{"compound": "HfAu", "space_group": "P4/nmm", "method": "MS-B86bl", "formation energy [eV per atom]": -0.6}
{"compound": "TaAlSi", "space_group": "P3212", "method": "N12", "formation energy [eV per atom]": -0.5}
{"compound": "LaLiAuAg", "space_group": "R3m", "method": "HSE06", "formation energy [eV per atom]": -0.4}
{"compound": "Ca3In2Ge", "space_group": "Cmmm", "method": "r²SCAN+rVV10", "formation energy [eV per atom]": -0.6}
{"compound": "CaPd2P2", "space_group": "P4/mmm", "method": "LDA", "formation energy [eV per atom]": -0.9}
{"compound": "Ca3Mg3Ga2", "space_group": "P-62m", "method": "r²SCAN", "formation energy [eV per atom]": -0.2}
{"compound": "CaScCu2Pb2", "space_group": "P-3m1", "method": "mBEEF", "formation energy [eV per atom]": -0.4}
{"compound": "SrPbF6", "space_group": "R-3m", "method": "r²SCAN", "formation energy [eV per atom]": -2.9}